Computed values

r2SCAN predicts that the (101) surface of Th2Ag (space group I4/mcm) (ending in Th over Ag) has a directionally averaged tensile surface stress of 1.4 N/m.
r2SCAN predicts that the (101) alpha-ThSi2-type SrSi2 surface (terminated by Sr over Si) has a directionally averaged tensile surface stress of 0.6 N/m.
r2SCAN predicts that the (001) Ni3P surface (space group Cmcm, no. 63) (terminated by Ni over NiP) has a directionally averaged tensile surface stress of 2.5 N/m.
r2SCAN predicts that the (100) half-Heusler BiNiSc surface (terminated by a half-occupied layer of Ni over ScBi) has a directionally averaged tensile surface stress of 0.4 N/m.
r2SCAN gives the (20-1) Cr5Se8 surface (space group C2/m, no. 12) (terminated by Se over Cr, Se and Se) a directionally averaged tensile surface stress of 0.2 N/m.
r2SCAN gives the (111) surface of D03 Fe3Ga (space group Fm-3m) (ending in half a plane of Fe over Fe and Ga) a directionally averaged tensile surface stress of -0.3 N/m.
r2SCAN gives the (100) Ir2RhNb surface (space group P4/mmm, no. 123) (terminated by a half-occupied layer of RhIr over NbIr) a directionally averaged tensile surface stress of 2.2 N/m.
r2SCAN gives the (001) AuHf2 surface (space group I4/mmm, no. 139) (terminated by a half-occupied layer of Au over Hf) a directionally averaged tensile surface stress of 2.2 N/m.
r2SCAN gives the (001) ZnCoSr2N surface (space group P4/mmm, no. 123) (terminated by a half-occupied layer of CoZn over Sr2N) a directionally averaged tensile surface stress of 1.1 N/m.
r2SCAN gives the (001) InAu3Sr2Ge4 surface (space group P-4m2, no. 115) (terminated by a half-occupied layer of AuIn over Ge) a directionally averaged tensile surface stress of -0.3 N/m.
r2SCAN predicts that the (010) surface of Sc2ZrO (space group Cmmm) (ending in Sc over ZrO) has a directionally averaged tensile surface stress of 0.5 N/m.
r2SCAN predicts that the (010) Nb4B3C2 surface (space group Cmcm, no. 63) (terminated by NbC over NbC and Nb) has a directionally averaged tensile surface stress of 3.0 N/m.
r2SCAN gives the (001) Ni2BaGe surface (space group Pmmn, no. 59) (terminated by Ba over Ni2Ge) a directionally averaged tensile surface stress of 1.1 N/m.
r2SCAN gives the (110) In5Ti2 surface (space group P4/mbm, no. 127) (terminated by TiIn2 over 2 In) a directionally averaged tensile surface stress of 1.2 N/m.
r2SCAN gives the (101) AuMn2 surface (space group I4/mmm, no. 139) (terminated by Mn over Au) a directionally averaged tensile surface stress of 1.2 N/m.
r2SCAN predicts that the (100) surface of Mg5Zn2 (space group C2/c) (ending in Mg over MgZn) has a directionally averaged tensile surface stress of 1.1 N/m.
r2SCAN predicts that the (100) surface plane of rutile (TiO2) (terminated by O over Ti) has a directionally averaged tensile surface stress of -0.1 N/m.
r2SCAN gives the (001) ZnSe2O5 surface (space group Pbcn, no. 60) (terminated by Se over O) a directionally averaged tensile surface stress of 0.8 N/m.
r2SCAN gives the (0001) surface of WB4 (space group P63/mmc) (ending in B over B and W) a directionally averaged tensile surface stress of 2.4 N/m.
r2SCAN predicts that the (100) rock-salt KH surface (terminated by KH over KH) has a directionally averaged tensile surface stress of 0.3 N/m.
r2SCAN predicts that the (100) surface of YAg3P2S8 (space group C2/c) (ending in S over Ag, S and S) has a directionally averaged tensile surface stress of 0.2 N/m.
r2SCAN predicts that the (10-10) InMg3 surface (space group P6_3/mmc, no. 194) (terminated by 2 Mg over MgIn) has a directionally averaged tensile surface stress of 1.2 N/m.
r2SCAN gives the (10-1) Magnéli phase V5O9 surface (space group P-1, no. 2) (terminated by O over O, O, O, 2 V and O) a directionally averaged tensile surface stress of 0.3 N/m.
r2SCAN gives the (112) CuTiGe2 surface (space group P4/nmm, no. 129) (terminated by Ge over Ti2Cu2Ge2) a directionally averaged tensile surface stress of 2.4 N/m.